Computed values

1. triclinic C$_{14}$H$_{15}$FN$_{4}$O$_{4}$ (P$\bar{1}$): HSE06 calculated minimum direct energy gap 4.16 eV, calculated fundamental gap including spin–orbit effects 4.13 eV
2. orthorhombic ZnCrO$_{4}$ (Cmcm): HSE06 calculated minimum direct energy gap 3.38 eV, calculated fundamental gap including spin–orbit effects 3.37 eV
3. orthorhombic CsTmCdTe$_{3}$ (Cmcm): HSE06 (remark: 4f levels left out) calculated minimum direct energy gap 2.27 eV, calculated fundamental gap including spin–orbit effects 1.95 eV, calculated spin-orbit-corrected direct band-gap energy 2.02 eV [experiment: band gap = 2.01 eV (orthorhombic)]
4. monoclinic SrCrP$_{2}$O$_{7}$ (P2$_{1}$/c): HSE06 calculated minimum direct energy gap 4.55 eV
5. tetragonal BaGeP$_{2}$ (I$\bar{4}$2d): HSE06 calculated minimum direct energy gap 1.32 eV, calculated fundamental gap including spin–orbit effects 1.12 eV
6. C18H16CuNa2O16 (P-1): HSE06 calculated minimum direct energy gap 3.78 eV
7. tetragonal BaAc$_{2}$ZnO$_{5}$ (I4/mcm): r2SCAN calculated minimum direct energy gap 4.11 eV, calculated fundamental gap including spin–orbit effects 3.86 eV
8. monoclinic Rb$_{2}$CdNp$_{3}$S$_{8}$ (Cm): HSE06 calculated minimum direct energy gap 2.37 eV
9. monoclinic K$_{3}$Lu(PO$_{4}$)$_{2}$ (P2$_{1}$/m): HSE06 calculated minimum direct energy gap 6.87 eV, calculated fundamental gap including spin–orbit effects 6.87 eV
10. tetragonal Sr$_{4}$F$_{9}$ (I4/mmm): HSE06 calculated minimum direct energy gap 1.68 eV
11. triclinic Tl$_{3}$AuO$_{6}$ (P$\bar{1}$): HSE06 calculated minimum direct energy gap 0.83 eV, calculated fundamental gap including spin–orbit effects 0.51 eV, calculated spin-orbit-corrected direct band-gap energy 0.82 eV
12. monoclinic NaGe(CO$_{3}$)(PO$_{4}$) (P2$_{1}$/m): HSE06 calculated minimum direct energy gap 6.44 eV, calculated fundamental gap including spin–orbit effects 6.38 eV